the reaction CH3CHCH2* → CH2CHCH2* + H* on Mo(111) was studied in rev-vdW-DF2 (remark: this method missed its lab check), where its forward barrier E_a,fwd, referenced to the adsorbed reactant equals 0.28 eV and its TS energy vs. gas-phase reactant equals -1.24 eV.

SiHOC(CH3)(CHC(CH3)(O))* → acac* + SiH* on Ru(10-11) (acac: acetylacetonate) was studied in r2SCAN+rVV10//rev-vdW-DF2 (remark: the same calculation in rev-vdW-DF2 missed its lab check), where its forward barrier E_a,fwd, referenced to the adsorbed reactant equals 0.36 eV.

Within rev-vdW-DF2, the reaction Ir(MeCp)* → Ir(cyclo[C(CH2)CHCHCHCH])* + H* on Ir(111) (remark: this method missed its lab check; the barrier may be too low, as DFT didn't follow the whole path) is found to have a forward barrier E_a,fwd, referenced to the adsorbed reactant of 0.96 eV.

Within r2SCAN+rVV10//rev-vdW-DF2, dissociation of H from adsorbed BHOC(CH3)(CHC(CH3)(O)), leaving BOC(CH3)(CHC(CH3)(O))* with H* also adsorbed, at Rh(111) (remark: the same calculation in rev-vdW-DF2 missed its lab check; the slab's lower magnetic state isn't used) is found to have a forward barrier E_a,fwd, referenced to the adsorbed reactant of 0.01 eV.

the reaction CH3C(CH2)C(CH2)CH2* → CH2C(CH2)C(CH2)CH2* + H* on Al-terminated RuAl(100) was studied in rev-vdW-DF2 (remark: this method missed its lab check; the barrier may be too low, as DFT didn't follow the whole path), where its forward barrier E_a,fwd, referenced to the adsorbed reactant equals 1.00 eV.